DFT results

Mg2HgZn2Se5 (R3m)
functional: HSE06
calculated band gap: 1.47 eV

barium digermanide (P6/mmm)
functional: HISS+SOC
calculated band gap: 0.00 eV
measured: BaGe2 (orthorhombic, Pnma): band gap = 1.0 eV

Mg2NiO3 (P-3m1), (11-20) surface, thickness t = 6.0 Å
functional: HISS
calculated band gap: 3.47 eV

Mn2Co3NiAu2N (Fmm2)
functional: HSE06
calculated band gap: 0.00 eV

RbKNaLiTe2 (Pmm2)
functional: DD-r²SCANH
calculated band gap: 3.81 eV

Mg2Pd (I4/mcm), (101) surface, thickness t = 10.5 Å
functional: LDA
calculated band gap: 0.00 eV

ScHf5C6, (010) film, about 10 Å thick ({110} on the underlying cubic axes), with Ta for the outermost Hf
functional: HSE06
calculated band gap: 0.00 eV

Ag8Ge, (100) surface slab, film thickness ~9 Å
functional: HSE06
calculated band gap: 0.00 eV